First-principles data

At the DFT-PBE level, α-PbO2-type germanium dioxide shows a unit-cell edge length a of 4.375 angstrom, a cell length b of 5.410 angstrom, a cell length c of 4.840 angstrom, a mass density of 6.067 g/cm³, an average nearest-neighbor distance ⟨d_NN⟩ of 1.897 angstrom and a minimum distance from Ge to any other atom of 1.897 angstrom. Measurements on GeO2 (phase not stated) find a density of 4.228 g/cm³ (298 K).
According to PBE+D3(BJ), InGa3Se4 (P3m1) (-0.75% uniaxial strain along [11-20]) has a unit-cell edge length a of 3.835 angstrom, a cell length c of 16.09 angstrom, a mass density of 5.209 g/cm³, an average nearest-neighbor distance ⟨d_NN⟩ of 2.514 angstrom, a min. Se–1NN distance of 2.493 angstrom and a longest center-to-vertex distance in the Se coordination polyhedron of 2.615 angstrom.
According to DFT (r2SCAN), InGaAl2O6 (R3) (R3 order with 75% unlike pairs) has a unit-cell edge length a of 5.026 angstrom, a cell length c of 13.41 angstrom, a mass density of 5.679 g/cm³ and an average nearest-neighbor distance ⟨d_NN⟩ of 1.920 angstrom.
At the rev-vdW-DF2 level, ScGe2SbTe5 (P3m1) shows a unit-cell edge length a of 4.214 angstrom, a cell length c of 17.06 angstrom, a mass density of 6.011 g/cm³, an average nearest-neighbor distance ⟨d_NN⟩ of 2.932 angstrom, a min. Sc–1NN distance of 2.887 angstrom and a longest center-to-vertex distance in the Sc coordination polyhedron of 3.016 angstrom.
According to DFT (r2SCAN), Sn6SiC5 (Cm) (at 4 GPa) has a unit-cell edge length a of 13.65 angstrom, a cell length b of 3.151 angstrom, a cell length c of 10.78 angstrom, a mass density of 6.633 g/cm³, an average nearest-neighbor distance ⟨d_NN⟩ of 2.003 angstrom and a min. Sn–1NN distance of 2.108 angstrom.
According to DFT (r2SCAN), Co2Pt3Si10 (I4/mmm) (+2.4% biaxial strain in the (001) plane) has a unit-cell edge length a of 3.953 angstrom, a cell length c of 28.21 angstrom, a mass density of 7.414 g/cm³, an average nearest-neighbor distance ⟨d_NN⟩ of 2.390 angstrom, a min. Si–1NN distance of 2.339 angstrom and a longest center-to-vertex distance in the Si coordination polyhedron of 2.795 angstrom.
According to DFT-PBEsol, sodium niobate (Amm2) (-3% uniaxial strain along [010]) has a unit-cell edge length a of 3.929 angstrom, a cell length b of 5.427 angstrom, a cell length c of 5.727 angstrom, a mass density of 4.458 g/cm³, an average nearest-neighbor distance ⟨d_NN⟩ of 2.014 angstrom and a min. Nb–1NN distance of 1.868 angstrom. Measurements on unstrained NaNbO3 (lueshite, Pbcm) find a density of 4.44 g/cm³.
At the DFT-PBEsol level, HfTiSiGe (Pm) (-3% biaxial strain in the (001) plane) shows a unit-cell edge length a of 5.015 angstrom, a cell length b of 3.567 angstrom, a cell length c of 7.438 angstrom, a mass density of 8.648 g/cm³, an average nearest-neighbor distance ⟨d_NN⟩ of 2.500 angstrom and a min. Hf–1NN distance of 2.567 angstrom.
At the DFT-PBEsol level, LiAg3 (I4/mmm) (+1% biaxial strain in the (001) plane) shows a unit-cell edge length a of 4.033 angstrom, a cell length c of 7.942 angstrom, a mass density of 8.500 g/cm³, an average nearest-neighbor distance ⟨d_NN⟩ of 2.830 angstrom, a min. Ag–1NN distance of 2.830 angstrom and a longest center-to-vertex distance in the Ag coordination polyhedron of 2.851 angstrom.
At the DFT (LDA) level, Cs2PbSnI6 (Pmc21) (+0.75% biaxial strain in the (001) plane) shows a unit-cell edge length a of 4.688 angstrom, a cell length b of 17.36 angstrom, a cell length c of 10.07 angstrom, a mass density of 5.480 g/cm³, an average nearest-neighbor distance ⟨d_NN⟩ of 3.234 angstrom and a min. Pb–1NN distance of 3.054 angstrom.
According to DFT-PBE, Co2Ni2GeSi3 (Pm) (+1.6% biaxial strain in the (001) plane) has a unit-cell edge length a of 5.355 angstrom, a cell length b of 3.268 angstrom, a cell length c of 5.764 angstrom, a mass density of 6.455 g/cm³, an average nearest-neighbor distance ⟨d_NN⟩ of 2.307 angstrom and a min. Si–1NN distance of 2.280 angstrom.
At the DFT-PBE level, Ta3Mo2VC6 (Pm) (-3% biaxial strain in the (100) plane) shows a unit-cell edge length a of 5.556 angstrom, a cell length b of 3.014 angstrom, a cell length c of 7.359 angstrom, a mass density of 11.56 g/cm³, an average nearest-neighbor distance ⟨d_NN⟩ of 2.121 angstrom and a min. C–1NN distance of 2.044 angstrom.
According to DFT-PBEsol, YNi5 (P6/mmm) (+1% biaxial strain in the (0001) plane) has a unit-cell edge length a of 4.857 angstrom, a cell length c of 3.873 angstrom, a mass density of 8.025 g/cm³, an average nearest-neighbor distance ⟨d_NN⟩ of 2.460 angstrom, a min. Y–1NN distance of 2.804 angstrom and a longest center-to-vertex distance in the Y coordination polyhedron of 3.106 angstrom. Experimentally, unstrained YNi5 (CaCu5 type, P6/mmm) has a = 4.891, c = 3.961 Å and a density of 7.76 g/cm³ (X-ray density from lattice constants).
According to DFT-PBEsol, RuRh3Co2 (C2/m) (-1.2% biaxial strain in the (001) plane) has a unit-cell edge length a of 4.485 angstrom, a cell length b of 7.739 angstrom, a cell length c of 4.493 angstrom, a mass density of 11.90 g/cm³, an average nearest-neighbor distance ⟨d_NN⟩ of 2.548 angstrom and a min. Ru–1NN distance of 2.558 angstrom.
At the DFT-PBEsol level, Co3Pd (Imm2) shows a unit-cell edge length a of 2.565 angstrom, a cell length b of 8.197 angstrom, a cell length c of 4.400 angstrom, a mass density of 10.17 g/cm³, an average nearest-neighbor distance ⟨d_NN⟩ of 2.482 angstrom and a min. Pd–1NN distance of 2.511 angstrom.
According to DFT-PBE, Hf3Nb4 (Fmm2) has a unit-cell edge length a of 3.362 angstrom, a cell length b of 4.962 angstrom, a cell length c of 33.18 angstrom, a mass density of 10.88 g/cm³, an average nearest-neighbor distance ⟨d_NN⟩ of 2.833 angstrom and a min. Nb–1NN distance of 2.740 angstrom.
At the DFT-PBE level, Pr2Fe12Si7 (P-6) shows a unit-cell edge length a of 9.197 angstrom and a cell length c of 3.838 angstrom.
According to DFT-PBE, NaLaZr2O6 (Pmm2) (at 6 GPa) has a unit-cell edge length a of 4.061 angstrom, a cell length b of 8.245 angstrom, a cell length c of 4.110 angstrom, a mass density of 5.314 g/cm³, an average nearest-neighbor distance ⟨d_NN⟩ of 2.129 angstrom and a min. La–1NN distance of 2.501 angstrom.
According to DFT-PBE, K2Li2TeSe3 (P3m1) (at 0.5 GPa) has a unit-cell edge length a of 4.842 angstrom, a cell length c of 11.36 angstrom, a mass density of 3.288 g/cm³, an average nearest-neighbor distance ⟨d_NN⟩ of 2.834 angstrom and an average K-site bond length (6 nearest neighbors) of 3.197 angstrom.
At the DFT-PBEsol level, a sheet of Ga4Te2SeS (+2% uniaxial strain along a shortest lattice vector) shows a unit-cell edge length a of 3.941 angstrom, a cell length b of 6.609 angstrom, an average nearest-neighbor distance ⟨d_NN⟩ of 2.461 angstrom, a thickness d from the bottommost to the topmost atom of 5.144 angstrom, a min. Te–1NN distance of 2.636 angstrom and a longest center-to-vertex distance in the Te coordination polyhedron of 2.663 angstrom.
According to DFT-PBE, Ga8P3As2Sb3 (Pm) (+2.4% biaxial strain in the (100) plane) has a unit-cell edge length a of 7.088 angstrom, a cell length b of 8.451 angstrom, a cell length c of 7.320 angstrom, a mass density of 4.700 g/cm³, an average nearest-neighbor distance ⟨d_NN⟩ of 2.498 angstrom and a min. Sb–1NN distance of 2.610 angstrom.
According to DFT-PBE, WMoN2 (Pmm2) (-1.5% uniaxial strain along [001]) has a unit-cell edge length a of 2.880 angstrom, a cell length b of 2.892 angstrom, a cell length c of 4.905 angstrom, a mass density of 12.51 g/cm³, an average nearest-neighbor distance ⟨d_NN⟩ of 2.175 angstrom and a min. W–1NN distance of 2.154 angstrom.
According to DFT-PBE, cubic palladium diselenide has a unit-cell edge length a of 6.268 angstrom, a mass density of 7.131 g/cm³ and an average nearest-neighbor distance ⟨d_NN⟩ of 2.503 angstrom. Measurements on PdSe2 (distorted pyrite-type orthorhombic, Pbca) find a density of 6.77 g/cm³.
According to DFT (LDA), HfNi12Ga3 (P4/mmm) has a unit-cell edge length a of 3.552 angstrom, a cell length c of 13.93 angstrom, a mass density of 10.32 g/cm³, an average nearest-neighbor distance ⟨d_NN⟩ of 2.462 angstrom, a min. Ni–1NN distance of 2.449 angstrom and a longest center-to-vertex distance in the Ni coordination polyhedron of 2.572 angstrom.